{"formula": "Fe3Co2Pt4", "sg": "C2/m", "case": "(001) surface, 15.0 Å film", "xc": "PBEsol", "magnetization M [Bohr magnetons per atom]": 1.54}